First-principles data

## RbKAgP (Amm2), neutral P-on-Ag antisite, 32-atom cell
HSE results
calculated largest eigenvalue gap in the neighborhood of the Fermi level: 1.215 eV
calculated energy separation between the highest filled and lowest empty states: 1.215 eV

## LaYCu2O2Te2 (P4mm), neutral Cu-on-Y antisite, 32-atom cell
PBE0 results
remark: doubtful: the moment doesn't fit the electron count, so bands are partly filled on this k-mesh
calculated largest eigenvalue gap in the neighborhood of the Fermi level: 1.981 eV
calculated energy separation between the highest filled and lowest empty states: 0.000 eV
M_tot per cell: 1 μB
maximum site-projected spin moment: 0.100 μB